Simulation summary

* hydrogen-passivated (2×1) reconstruction of the silicon (001) surface, outside the reaction site, reaction Ga(C2H5)3(g) → Ga(C2H5)2* + C2H5* (dissociative adsorption) at neighbouring atoms of two dimers in one row (bare Si and bare Si), surface supercell of 2.36 nm²: r2SCAN+rVV10 (remark: this method missed its lab check on barriers; no saddle was found; the barrier from the intact adsorbed state is unknown) activation barrier (from the start of the path) 0.00 eV
* B diffusion into the W(100) surface, 1.2 B/nm², most stable site at depth ≤ 2.15 Å → most stable site at 2.15–4.3 Å depth: BEEF-vdW + harmonic transition-state theory on rescaled rev-vdW-DF2 geometries and vibrations (remark: not checked against measurements; a host atom moved far off its site; a lower route may have been missed) log10 of the rate constant in s⁻¹ (200 °C) -22.7, log10 of the rate constant in s⁻¹ (300 °C) -16.5, log10 of the rate constant in s⁻¹ (400 °C) -12.2
* polar Pca2₁ phase of ZrO₂ with 6.25 cat.% Lu and compensating vacancies on 1.56% of O sites, (001) film with εxx = εyy = +2% in the film plane, one Zr₃₀Lu₂O₆₃ SQS supercell, homogeneous reversal, former spacer layers carrying the polarization afterwards and former polar layers acting as spacers: r2SCAN+rVV10 mean travel of the anions relative to the cations 0.490 Å, effective charge of an anion over its travel -1.88 e
* cubic Ni (nickel) (Fm3̄m), (775) surface plane, unreconstructed (111) vicinal: r2SCAN+rVV10 on rescaled PBEsol geometries (remark: not checked against measurements) surface energy 2.6 J/m²; vs measured: Ni (Fm-3m): mean surface energy 2.28 J/m² (solid-vapor surface)
* single niobium atom on the (0001) face of osmium: RPBE (remark: the same calculation in r2SCAN+rVV10 missed its lab check on barriers) hopping diffusion barrier in the easiest direction 0.500 eV
* fluorinated wurtzite ZnO(0001) with 5.6 F per nm² in bridging sites, etch step *ZnF + HF(g) → *ZnF-F + H (on 1 O), where F is shared with Zn and Zn (HF splitting its H-F bond), one Zn whose initial neighbour distances are O 1.93, O 1.93, O 1.94, F 2.07 Å, in a 1.08 nm² cell: rev-vdW-DF2//r2SCAN+rVV10 (remark: not checked against measurements; other bonds change too; the polar slab has an unscreened field) energy of the same dissociation (from the separated reactants to its lowest product found, which may be bonded otherwise than in the equation) -0.70 eV
* TiSi2 (Fddd), Rh migration by the vacancy mechanism, starting from Rh on Si's site and a vacancy of Si, whose lowest pair has Rh moved to Ti's site, axes a < b < c: optB86b-vdW on r2SCAN geometries (remark: not checked against measurements; the host rearranges differently round the pair and the lone vacancy) solute-vacancy binding energy (positive if they attract) 1.16 eV
* HfZrO₄ (HZO) (Pc), F incorporated on the O sublattice paired with Ti incorporated on the Hf sublattice (F_O–Ti_Hf), polar orthorhombic phase, Hf and Zr in alternate (001) planes, charge -1, spin 1, on the O site with 2 Hf and 1 Zr at a mean 2.11 Å, about C1 symmetry, nucleus: F with 1 Ti at 2.19 Å, 1 Hf at 2.23 Å, 1 Zr at 2.24 Å and 1 O at 2.47 Å, part of the defect, 2.19 Å from the atom with the most spin: r2SCAN on HSE06 geometries net spin on the atom (in its Voronoi cell) 0.032 electrons